DFT results

formula, symmetry, case, functional, computed band gap [eV], measured
Ni-Al compound NiAl, Amm2, relaxed from Pm, revPBE, 0.00, "NiAl (CsCl structure, Pm-3m): band gap 0 eV (metallic, no gap)"